Within r2SCAN+SOC, Pb4Au4YLa3 in #12 (remark: doubtful: it includes the strain energy of another functional's geometry) is found to have a formation energy of -0.78 eV atom⁻¹.
TiZrThO6 in #8 (+1.6% uniaxial strain along [100]) was studied in hybrid DFT (HSE06) (remark: doubtful: two programs disagree under PBEsol), where its CBM effective mass equals 3.11 m_0.
D03 GaMn3 (+1% biaxial strain in the (111) plane) was studied in r2SCAN-L, where its density of electronic states g(E) within roughly 0.2 eV on either side of the Fermi level equals 0.651 states/eV per atom, its average band velocity magnitude at EF equals 2.183 10⁵ m/s and its largest on-site spin moment equals 3.126 μB. Experiment gives unstrained GaMn3 (D0_22, I4/mmm) an ordered moment of 3.29 μB (for Mn, 2b site, total magnitude, tilted 21 deg from c-axis, neutron diffraction).
Within AM05, Ni2CoAl3 in P3m1 is found to have a density of electronic states g(E) within roughly 0.2 eV on either side of the Fermi level of 0.740 states/eV per atom, a near-EF spin polarization of -39.82 % and a largest on-site spin moment of 1.259 μB.
Within DFT (PBEsol), Pt2Pd3Cu in P4/mmm (+0.8% uniaxial strain along [100]) is found to have a volume per atom of 14.2 A^3/atom.
Within HISS, A15 Nb3Pt in Pm-3n is found to have a calculated electronic band gap of 0.00 eV. As measured, it has a band gap of 0 eV (A15, a metal, no gap).
Within DFT (PBEsol), Ge6Se5Te in #12 (+1.5% uniaxial strain along [100]) is found to have a strain-induced change in total energy of 1.158 meV atom⁻¹ and a uniaxial tensile stress (negative in compression) of 1.136 GPa.
Within r2SCAN+SOC, niccolite (nickel monoarsenide) (+2.25% biaxial strain in the (0001) plane) is found to have a density of electronic states g(E) within roughly 0.2 eV on either side of the Fermi level of 0.571 states/eV per atom and an average band velocity magnitude at EF of 5.432 10⁵ m/s.